First-principles data

The reaction Ti* + 2 In(CH3)3(g) → [2 In in Ti's place, with 2 CH3 adsorbed]* + Ti(CH3)4(g) at a top Ti atom (originally bonded to 5 O) on clean (101) surface of anatase TiO$_2$ (1.55 nm² slab cell) was studied in HSE06-D3(BJ)//r2SCAN+rVV10 (remark: not checked against measurements; a state may be metastable), where its reaction energy ΔE of the surface conversion equals 1.86 eV.
Within ωB97M-V//r2SCAN+rVV10, the reaction Si* + WF6(g) → [1 W in Si's place, with 2 F adsorbed]* + SiF4(g) at a top Si atom (originally bonded to 4 O) on amorphous SiO$_2$ with a free OH coverage of 1.4 per nm² (1.45 nm² slab cell) (remark: not checked against measurements; a state may be metastable; another Si also takes a fifth neighbour, which the equation doesn't show; one patch of a glass that a learned potential made; the site is in a strained three-membered ring; the surface is metastable, as it has a lower form) is found to have a reaction energy ΔE of the surface conversion of -2.16 eV.